Simulation summary

r2SCAN meta-GGA run on Ba2BiVN4 (P4mm) finished: density of states within about 0.2 eV of the Fermi level = 0.157 states/eV per atom
HSE12s run on Fe2Co (P-3m1), +1.2% biaxial strain in the (0001) plane finished: density of states within about 0.2 eV of the Fermi level = 0.388 states/eV per atom, spin polarisation near the Fermi level = -49.27 %, largest spin moment on one atom = 3.191 μB
mBEEF run on LuWF6 (Fm-3m) finished: density of states within about 0.2 eV of the Fermi level = 1.761 states/eV per atom
DFT-LDA run on TiCo7 (Fm-3m) finished: density of states within about 0.2 eV of the Fermi level = 1.271 states/eV per atom, spin polarisation near the Fermi level = -35.02 %, shear modulus (Hill average) = 113.7 GPa, Young's modulus (Hill average) = 292.2 GPa, elastic constant C11 = 313.6 GPa, elastic constant C12 = 183.4 GPa
LAK run on MoReTe4 (P-6m2) finished: density of states within about 0.2 eV of the Fermi level = 0.555 states/eV per atom
OFR2 run on RuPd3 (Pm-3m) finished: density of states within about 0.2 eV of the Fermi level = 1.519 states/eV per atom
TASK run on GeSiC (I41md) finished: density of states within about 0.2 eV of the Fermi level = 0.071 states/eV per atom
r2SCAN meta-GGA run on A15 V3Ir (Pm-3n) finished: density of states within about 0.2 eV of the Fermi level = 0.506 states/eV per atom
DFT (PBEsol) run on Sc4Pd2AgIn (R-3m), biaxial ε∥ = -1%, (11-20) plane finished: density of states within about 0.2 eV of the Fermi level = 0.724 states/eV per atom, energy relative to the unstrained cell = 1.927 meV/atom, mean in-plane stress, positive in tension = -1.589 GPa
DFT (PBEsol) run on PtNi3Si2 (P-6m2), at 1.5 GPa finished: density of states within about 0.2 eV of the Fermi level = 0.550 states/eV per atom
DFT-LDA run on Sr2Ca3Ir2 (C2/m) finished: density of states within about 0.2 eV of the Fermi level = 0.447 states/eV per atom
r2SCAN meta-GGA run on Ca2MgAg4Ga3 (P-4m2) finished: density of states within about 0.2 eV of the Fermi level = 0.445 states/eV per atom
r2SCAN+rVV10 run on FeNi5 (Cmmm), on the lattice of FePd5 finished: density of states within about 0.2 eV of the Fermi level = 0.797 states/eV per atom, spin polarisation near the Fermi level = -62.12 %, largest spin moment on one atom = 3.379 μB
DFT (PBEsol) run on Sc5RhAg4 (P4/mmm), with the lattice vectors of Sc5RhZn4 finished: density of states within about 0.2 eV of the Fermi level = 0.823 states/eV per atom
DFT-LDA run on Co4In3Sn2Sb (P3m1) finished: density of states within about 0.2 eV of the Fermi level = 0.857 states/eV per atom
rMS-RPBEl run on CaLaCd (I4mm) finished: density of states within about 0.2 eV of the Fermi level = 1.063 states/eV per atom, mean Fermi velocity = 2.619 10⁵ m/s